crystal & space group & system & theory & remark & result \\
\hline
CaSO$_{4}$(001) [Cmcm] covered by NaRhO$_{2}$(0001) [R-3m] & - & - & r²SCAN+rVV10 & - & interface separation energy 0.250 J/m²; minimum distance across the interface d$_{min}$ 2.30 angstrom; interface dipole barrier 0.511 eV \\
SrIn2P2 & P63/mmc & (21-30) surface & r²SCAN+rVV10 & - & surface energy 0.94 J/m² \\
Au(111) on Na2O(111) (antifluorite structure) & - & - & r²SCAN+rVV10 & this method failed a lab check: a work of adhesion's change between two substrates & work of interfacial separation per unit area 0.660 J/m²; work of adhesion (capped at twice the metal surface energy) 0.658 J/m²; Young's contact angle 118 ° \\
CdCN$_{2}$(01-12) [R-3m] covered by AgCl(100) [Fm-3m] & - & - & r²SCAN+rVV10 & - & interface separation energy 0.598 J/m²; minimum distance across the interface d$_{min}$ 2.33 angstrom; interface dipole barrier 0.285 eV \\
Zr(0001) [P6$_{3}$/mmc] covered by NiSi(111) [Pnma], coincidence cell 4 & - & - & r²SCAN+rVV10 & - & interface separation energy 4.50 J/m²; minimum distance across the interface d$_{min}$ 2.52 angstrom; CPD 0.159 eV \\
Fm-3m Cu(100) on Pm-3m Ca3PN(100), fit 3 & - & - & r²SCAN+rVV10 & this method failed a lab check: work of separation & interface separation energy 1.47 J/m² \\
bilayer with HgI$_{2}$ on top of MgAl$_{2}$Se$_{4}$ & - & - & r²SCAN+rVV10 & - & interfacial binding energy (E$_{b}$) 8.88 meV Å⁻²; interface spacing 3.68 angstrom; interfacial dipole step ΔV 0.0548 eV \\
ZnO(10-10) [P6$_{3}$mc] on a CaO(100) [Fm-3m] substrate & - & - & r²SCAN+rVV10 with HSE06 band edges & - & valence band step from CaO to ZnO -0.0888 eV; conduction band step from CaO to ZnO -2.88 eV \\
InTaO$_{4}$(010) [P2/c] covered by Nb(110) [Im-3m] & - & - & r²SCAN+rVV10 & - & minimum distance across the interface d$_{min}$ 2.10 angstrom; interface dipole barrier 1.01 eV \\
Y$_{2}$Zn$_{5}$Si(150) & Cmcm & - & r2SCAN meta-GGA & - & work function φ 4.02 eV \\
Ag$_{3}$AsS$_{4}$(110) [Pmn2$_{1}$] covered by AlInN$_{2}$(010) [Pmc2$_{1}$] [wurtzite (10-10)] & - & - & r²SCAN+rVV10 & - & interface separation energy 1.09 J/m²; minimum distance across the interface d$_{min}$ 2.14 angstrom; interface dipole barrier -0.424 eV \\
R-3m RbLuS2(10-14) on R-3m TlBiS2(10-14) & - & - & r²SCAN+rVV10 with HSE06 band edges & - & valence band step from TlBiS$_{2}$ to RbLuS$_{2}$ -1.24 eV; conduction band step from TlBiS$_{2}$ to RbLuS$_{2}$ 1.60 eV \\
Bi$_{2}$Se$_{3}$(0001) [R-3m] covered by Ru(0001) [P6$_{3}$/mmc] & - & - & r²SCAN+rVV10 & - & minimum distance across the interface d$_{min}$ 2.46 angstrom; interface dipole barrier 0.406 eV \\
Ho$_{2}$O$_{2}$Se(0001) [P-3m1] on a CaHCl(001) [P4/nmm] substrate, coincidence cell 2 & - & - & r²SCAN+rVV10 with HSE06 band edges & 4f levels left out & valence band step from CaHCl to Ho$_{2}$O$_{2}$Se 2.47 eV; conduction band step from CaHCl to Ho$_{2}$O$_{2}$Se 0.511 eV \\
a-ZrO$_{2}$ covered by Tc$_{3}$Zr & - & - & r2SCAN meta-GGA & a learned potential made the glass; this method failed a lab check: effective work function on HfO₂ & effective workfunction Φ$_{eff}$ 4.05 eV \\
bilayer of ScCl$_{3}$ & - & - & r²SCAN+rVV10 & this method failed a lab check: normal stiffness & normal interface stiffness (K$_{nn}$) 41.6 GPa/nm \\
bilayer with MgCl$_{2}$ on top of HfS$_{3}$ & - & - & HSE06 with r²SCAN's spin-orbit shift & - & calculated band gap E$_{g}$ of HfS$_{3}$ 1.94 eV; calculated band gap E$_{g}$ of MgCl$_{2}$ 7.44 eV \\
AlGaSb (Al fraction 0.5625)–GaAsSb (Sb fraction 0.9375) heterointerface on a (001) GaAs$_{0.0625}$Sb$_{0.9375}$ substrate & - & - & HSE06 with spin–orbit coupling & - & conduction band step from Al$_{0.5625}$Ga$_{0.4375}$Sb to GaAs$_{0.0625}$Sb$_{0.9375}$ -0.457 eV; valence band step from GaAs$_{0.0625}$Sb$_{0.9375}$ to Al$_{0.5625}$Ga$_{0.4375}$Sb -0.202 eV; calculated band gap E$_{g}$ of Al$_{0.5625}$Ga$_{0.4375}$Sb 1.22 eV; calculated band gap E$_{g}$ of GaAs$_{0.0625}$Sb$_{0.9375}$ 0.561 eV \\
CdS(110) [F-43m] covered by AlF$_{3}$(10-14) [R-3c] & - & - & r²SCAN+rVV10 & - & interface separation energy 0.683 J/m²; minimum distance across the interface d$_{min}$ 2.23 angstrom; interface dipole barrier 2.07 eV \\
TiMo$_{5}$(001) & C2/m & - & r2SCAN meta-GGA & - & surface energy 3.22 J/m² \\
F-43m ZnTe(100) on P4mm BaTiO3(100) & - & - & r²SCAN+rVV10 & - & interface separation energy 0.646 J/m²; minimum distance across the interface d$_{min}$ 2.06 angstrom; interface dipole barrier 0.926 eV \\
F-43m InP(100) on F-43m GaAs(100), fit 2 & - & - & r²SCAN+rVV10 & - & minimum distance across the interface d$_{min}$ 2.37 angstrom \\
Fm-3m GeTe(100) on F-43m GaAs(110) & - & - & r²SCAN+rVV10 & - & interface separation energy 0.668 J/m²; minimum distance across the interface d$_{min}$ 2.52 angstrom; interface dipole barrier -0.859 eV \\
La$_{2}$Ga$_{6}$Al & P-3m1 & - & r2SCAN meta-GGA & - & r2SCAN work of adhesion to Mg(0001) 1.02 J/m²; interface energy γ$_{int}$ with the (0001) face of magnesium from r²SCAN 0.44 J/m²; r2SCAN wetting ratio with Mg(0001) 0.832 \\